DFT results

With optB86b-vdW, we obtain for Ge3PbSi2 [No. 44] (remark: doubtful: it includes the strain energy of another functional's geometry) a heat of formation of 0.17 eV per atom.